DFT results

[r2SCAN+rVV10] (001)-oriented polar orthorhombic ZrO2 (space group Pca2_1) between short-circuited titanium-terminated TiN(111) electrodes, 8 cation planes thick, rock-salt TiN strained to fit the film, abrupt single-domain model, polarization counted from cubic fluorite, with 1/2 O added for each outermost cation at its top interface, polarized away from the top interface, planes counted from the interface that the polarization points away from (remark: not checked against measurements): electronic density of states D(E_F) in cation layer 1 = 0.10 per eV per cation, electronic density of states D(E_F) in cation layer 2 = 0.014 per eV per cation, electronic density of states D(E_F) in cation layer 3 = 0.0038 per eV per cation, electronic density of states D(E_F) in cation layer 4 = 0.0045 per eV per cation, electronic density of states D(E_F) in cation layer 5 = 0.015 per eV per cation, electronic density of states D(E_F) in cation layer 6 = 0.13 per eV per cation
[r2SCAN+rVV10] (001)-oriented polar orthorhombic Hf0.5Zr0.5O2 (space group Pca2_1) between short-circuited vanadium-terminated VN(111) electrodes, 8 cation planes thick, ordered alloy, rock-salt VN strained to fit the film, abrupt single-domain model, polarization counted from cubic fluorite, polarized from bottom to top, with one O moved from the film's outermost layer into the electrode at the top interface, one per 79 Å², neutral cell, planes counted from the interface that the polarization points away from (remark: not checked against measurements; an electrode reconstructed; the vacancy moved or changed its form; the defect may be spread over several sites): electronic density of states D(E_F) in cation layer 1 = 0.10 per eV per cation, electronic density of states D(E_F) in cation layer 2 = 0.0046 per eV per cation, electronic density of states D(E_F) in cation layer 3 = 0.00047 per eV per cation, electronic density of states D(E_F) in cation layer 4 = 4.2e-05 per eV per cation, electronic density of states D(E_F) in cation layer 5 = 5.9e-05 per eV per cation, electronic density of states D(E_F) in cation layer 6 = 0.00073 per eV per cation
[r2SCAN+rVV10] (111)-oriented polar orthorhombic HfO2 (space group Pca2_1) between short-circuited (0001)-oriented ruthenium electrodes, 6 cation planes thick, hcp Ru strained to fit the film, abrupt single-domain model, polarization counted from cubic fluorite, polarized from bottom to top, with one O vacancy just under cation plane 3 from the bottom (by its place in the cubic fluorite), on a site that is threefold in the bulk, one per 45 Å², neutral cell, planes counted from the interface that the polarization points away from (remark: not checked against measurements): electronic density of states D(E_F) in cation layer 1 = 0.13 per eV per cation, electronic density of states D(E_F) in cation layer 2 = 0.26 per eV per cation, electronic density of states D(E_F) in cation layer 3 = 0.32 per eV per cation, electronic density of states D(E_F) in cation layer 4 = 0.027 per eV per cation, electronic density of states D(E_F) in cation layer 5 = 0.0078 per eV per cation, electronic density of states D(E_F) in cation layer 6 = 0.14 per eV per cation
[r2SCAN+rVV10] shorted capacitor of wurtzite Al0.67Sc0.33N (0001) on Pt(111) and under Zr-ended ZrN(111), 8 cation planes thick, ordered alloy with zigzag chains of the rarer cation, fcc Pt and rock-salt ZrN strained to fit the film, abrupt single-domain model, polarized away from the top interface, planes counted from the interface that the polarization points away from (remark: not checked against measurements): electronic density of states D(E_F) in cation layer 1 = 0.060 per eV per cation, electronic density of states D(E_F) in cation layer 2 = 0.0045 per eV per cation, electronic density of states D(E_F) in cation layer 3 = 0.00068 per eV per cation, electronic density of states D(E_F) in cation layer 4 = 8.6e-05 per eV per cation, electronic density of states D(E_F) in cation layer 5 = 0.00028 per eV per cation, electronic density of states D(E_F) in cation layer 6 = 0.00064 per eV per cation
[r2SCAN+rVV10] a shorted capacitor of polar (Pca21) ZrO2 (001) between W(110) electrodes, 8 cation planes thick, bcc W strained to fit the film, abrupt single-domain model, polarization counted from cubic fluorite, with 1 O removed for each outermost cation at its top interface, polarized away from the top interface, planes counted from the interface that the polarization points away from (remark: not checked against measurements): electronic density of states D(E_F) in cation layer 1 = 0.34 per eV per cation, electronic density of states D(E_F) in cation layer 2 = 0.015 per eV per cation, electronic density of states D(E_F) in cation layer 3 = 0.0014 per eV per cation, electronic density of states D(E_F) in cation layer 4 = 0.00012 per eV per cation, electronic density of states D(E_F) in cation layer 5 = 4.6e-05 per eV per cation, electronic density of states D(E_F) in cation layer 6 = 0.00045 per eV per cation
[r2SCAN+rVV10] a shorted capacitor of polar (Pca21) Hf0.5Zr0.5O2 (111) between Ir(111) electrodes, 6 cation planes thick, ordered alloy, fcc Ir strained to fit the film, abrupt single-domain model, polarization counted from cubic fluorite, with 1/2 F added for each outermost cation at its top interface, polarized toward the top interface, planes counted from the interface that the polarization points away from (remark: not checked against measurements): electronic density of states D(E_F) in cation layer 1 = 0.045 per eV per cation, electronic density of states D(E_F) in cation layer 2 = 0.0028 per eV per cation, electronic density of states D(E_F) in cation layer 3 = 0.00015 per eV per cation, electronic density of states D(E_F) in cation layer 4 = 0.00011 per eV per cation, electronic density of states D(E_F) in cation layer 5 = 0.0024 per eV per cation, electronic density of states D(E_F) in cation layer 6 = 0.039 per eV per cation
[r2SCAN+rVV10] a shorted capacitor of polar (Pca21) Hf0.5Zr0.5O2 (001) between ZrN(001) electrodes, 8 cation planes thick, ordered alloy, rock-salt ZrN strained to fit the film, abrupt single-domain model, polarization counted from cubic fluorite, planes counted from the interface that the polarization points away from (remark: not checked against measurements): electronic density of states D(E_F) in cation layer 1 = 0.025 per eV per cation, electronic density of states D(E_F) in cation layer 2 = 0.0010 per eV per cation, electronic density of states D(E_F) in cation layer 3 = 9.1e-05 per eV per cation, electronic density of states D(E_F) in cation layer 4 = 2.2e-05 per eV per cation, electronic density of states D(E_F) in cation layer 5 = 0.00011 per eV per cation, electronic density of states D(E_F) in cation layer 6 = 0.0014 per eV per cation